First-principles data

Formula  Symmetry  Case  Functional  Remark  Result
molybdenum  Im3̄m, No. 229  pair of substitutional Al and P atoms on the Mo sublattice, 3.23 Å pair in a 108-site cell, parent sites 3.15 Å apart, 4 host atoms common to both first shells  r²SCAN  -  relaxation volume difference ΔΩ_rel (pair minus sum of isolated defects) 0.2 Å^3; max. displacement of a matrix atom 0.05 angstrom; partial charge on aluminum from Bader analysis 1.04 e; shortest Al-Mo interatomic distance 2.74 angstrom; off-centre shift of aluminum relative to its lattice site 0.06 angstrom; partial charge on phosphorus from Bader analysis -1.02 e
4H-SiC  P63mc  Cl on C's site next to vanadium (V, which isn't a vacancy) on Si's site, 4H polytype, charge +2, spin 1, on the quasi-cubic site of C and the quasi-cubic site of Si, about C3v symmetry, nucleus: C with 4 Si at 1.93 to 1.96 Å and 1 V at 2.41 Å, 2.41 Å from the atom with the most spin  r2SCAN on HSE06 geometries  -  integrated spin magnetization in the atom's Voronoi volume 0.025 electrons
a shorted capacitor of wurtzite Al0.67Sc0.33N (0001) between Ti-ended TiN(111) electrodes  -  8 cation planes thick, ordered alloy with zigzag chains of the rarer cation, rock-salt TiN strained to fit the film, abrupt single-domain model, polarized from bottom to top, with one added N atom in the layer of cation plane 4 from the bottom, one per 55 Å², neutral cell, planes counted from the interface that the polarization points away from  r2SCAN+rVV10  not checked against measurements; the electrode is strained by up to 5.6%  defect-induced band-edge shift in cation plane 7 (referenced to E_F) 0.29 eV; defect-induced band-edge shift in cation plane 8 (referenced to E_F) 0.13 eV
clean GaN(101̄0) surface  -  surface Ga atom (bonded to 3 N, and to Cl of the adsorbate; level with the adsorbate-free surface's top heavy atom) beside reacted AlCl3 (split into AlCl2 (on Ga and N) and Cl (on Ga)), coverage 1.01 × 10¹⁴ cm⁻²  PBEsol ΔSCF on r2SCAN+rVV10 geometries  its lab check passed, but had no case like this; its calibration, in a metal, may not carry over; other products may be lower  BE(Ga 2p3/2) relative to E_vac of the surface prior to adsorption (single-line experimental calibration) 1122.01 eV
amorphous In-Ga oxide (In:Ga = 2:1)  -  O atom (bonded to 2 In and 1 Ga; 3.81 Å from the defect) at interstitial H (charge -1; as a hydroxyl; nearest metals Ga at 2.4 Å, In at 2.5 Å, In at 2.6 Å, In at 2.6 Å and In at 2.9 Å)  HSE06 on r2SCAN geometries  such values missed their lab check; a learned potential made the glass; it may ionize in a larger cell; metals trap two of the electrons, and in HSE06 such forms are almost never as stable as charge +1  C_Q (e²qQ/h) of ¹⁷O 5.03 MHz
WO₂(C₂H₂O₃)(OH)⁻ (aq)  -  distorted square pyramidal, singlet, ligand bound by 1 alcohol O and 1 carboxyl O; ligand, in any protonation state: glycolate  B3LYP-D4/C-PCM with no outer waters  -  bond length from W to the ligand's alcohol O 1.946 angstrom; distance from the W center to the coordinated carboxyl oxygen 2.133 angstrom; minimum W–O(oxo) distance 1.740 angstrom; longest W–O_oxo bond length 1.745 angstrom; W–OH bond length 1.935 angstrom
second transition state in the aqueous cleavage of the Si-O bond of Si(CH3)(OH)2-OH (a cluster model of a low-k organosilicate) by acid hydrolysis with H3O⁺  -  3 further explicit waters, etchant at 1 mol/L, associative path; at this point: Si-O breaks and H transfer  ωB97M-V/SMD//B3LYP-D4  -  WBI(Si–O_leaving) 0.22; IAO charge on the central Si atom 1.82 e; IAO atomic charge on the departing O atom -0.74 e
C  Fd-3m  interstitial C, charge -2, Cs symmetry, further mode above the host's phonon bands: the 2nd highest of 2, largest on a C with 4 C as neighbours  r²SCAN  the structure may be metastable in r2SCAN  wave number within the harmonic approximation 1405 cm-1